Computed values

InNbS$_2$ in P$\bar{6}$m2
functional: r2SCAN+rVV10
share of sunlight that a flat surface absorbs: 52 %
plasmonic quality −ε1/ε2 at 633 nm: 0.00
reflectance at 633 nm: 37 %

NNa$_3$O$_3$ in Amm2
functional: r2SCAN
remark: without LO-TO splitting
highest zone-center phonon: 1330 cm⁻¹